Simulation summary

Q: What does GGA-PBEsol give for FePdNi4 [#164] (m/n superlattice, m = 1, n = 1)?
A: The E_form is 0.06 eV/atom.

Task: estimate the r2SCAN-L result for L12 PtCo3 (remark: doubtful: it includes the strain energy of another functional's geometry).
Answer: E_form -0.02 eV/atom

Q: What does r²SCAN give for ZrNi2SiGe [#107] (m/n superlattice, m = 1, n = 1)?
A: The E_form is -0.72 eV/atom.

Q: What does PET-OMat-S (machine-learned potential) give for Ta4W2TiAl [#123] (m/n superlattice, m = 1, n = 1)?
A: The E_form is -0.06 eV/atom.

Q: What does GGA-PBEsol give for Hf2Fe3As2 [#160]?
A: The E_form is -0.51 eV/atom.

As measured, Cu3Al (phase not stated) has a formation enthalpy of -16.8 kcal/mol (298 K).
Q: What does rev-vdW-DF2 give for Cu3Al [#59] (remark: doubtful: it includes the strain energy of another functional's geometry)?
A: The E_form is -0.19 eV/atom.

Task: estimate the optB86b-vdW result for Sc4Ru2LiCu [#123] (m/n superlattice, m = 1, n = 1) (remark: doubtful: it includes the strain energy of another functional's geometry).
Answer: E_form -0.40 eV/atom

Q: What does r²SCAN give for KRbCu2C4 [P4/mmm] (1 + 1 superlattice)?
A: The E_form is 0.18 eV/atom.

Task: estimate the MACE-MPA-0 (machine-learned potential) result for TaFe4Zn [F-43m].
Answer: E_form -0.10 eV/atom

As measured, AuZn3 (Pm-3n) has a formation enthalpy of -0.243 eV/atom (298 K).
Task: estimate the BEEF-vdW result for AuZn3 [#139].
Answer: E_form -0.10 eV/atom

Q: What does GGA-PBEsol give for YLuTa2N4 [#187] (m/n superlattice, m = 2, n = 2)?
A: The E_form is -1.69 eV/atom.

Q: What does SevenNet-l3i5 (machine-learned potential) give for Pd2AgGa [#123]?
A: The E_form is -0.47 eV/atom.

Task: estimate the r²SCAN result for SrCaAu2Zn2 [P21/c] (2 + 2 superlattice).
Answer: E_form -0.63 eV/atom

Experimentally, CMo2 (phase not stated) has a formation enthalpy of -11 kcal/mol (298 K, combustion calorimetry).
Q: What does PET-MAD-S 1.6 (machine-learned potential) give for CMo2 [#164]?
A: The E_form is -0.09 eV/atom.

Task: estimate the GGA-PBEsol result for TiNbPd4Al2 [P-6m2] (1 + 1 superlattice).
Answer: E_form -0.60 eV/atom

Q: What does r2SCAN+rVV10 give for CrMoB [#127] (m/n superlattice, m = 1, n = 1)?
A: The E_form is -0.27 eV/atom.

Q: What does DFT-LDA give for cubic perovskite PbSnO3 [#221] (remark: doubtful: it includes the strain energy of another functional's geometry)?
A: The E_form is -1.63 eV/atom.

Task: estimate the vdW-DF3-opt2 result for HfZrTiAlN [#38] (m/n superlattice, m = 1, n = 1) (remark: doubtful: it includes the strain energy of another functional's geometry).
Answer: E_form -1.06 eV/atom

Task: estimate the PET-OMat-S (machine-learned potential) result for Hf2ZrScNb4 [#35] (m/n superlattice, m = 1, n = 1).
Answer: E_form 0.10 eV/atom

Task: estimate the MS1 result for Tl2Al2P2SbAs [#6] (m/n superlattice, m = 2, n = 2).
Answer: E_form -0.12 eV/atom

Task: estimate the SevenNet-l3i5 (machine-learned potential) result for PrNi2In [#51].
Answer: E_form -0.41 eV/atom

Q: What does rSCAN give for CdAlPd2 [#225] (remark: doubtful: it includes the strain energy of another functional's geometry)?
A: The E_form is -0.61 eV/atom.

Task: estimate the vdW-DF-cx result for V2RuPt [#47] (m/n superlattice, m = 3, n = 3) (remark: doubtful: it includes the strain energy of another functional's geometry).
Answer: E_form -0.34 eV/atom

Task: estimate the LAK result for Cs2Pb2AsP [R3m] (2 + 2 superlattice).
Answer: E_form -0.43 eV/atom